1. Cs2MoI6 (space group P-3m1, trigonal), same cell size and shape as Cs2UI6: SOGGA11 density of states within about 0.2 eV of the Fermi level 0.701 states/eV per atom, spin polarisation near the Fermi level 100 %, largest spin moment on one atom 1.575 μB
2. Mn8Sn (space group I4/mmm, tetragonal), +1% uniaxial deformation along [001]: r²SCAN density of states within about 0.2 eV of the Fermi level 1.011 states/eV per atom, energy relative to the unstrained cell 0.699 meV/atom, uniaxial stress, positive in tension 1.996 GPa